According to AMSET without the carriers' screening of phonons (r2SCAN's bands fitted to HSE06's, with spin-orbit coupling), Be₂Sn₂AsP₃ (#5) has an AMSET-calculated mobility at 600 K for a hole concentration of 10¹⁹ cm⁻³ of 78 cm² V⁻¹ s⁻¹.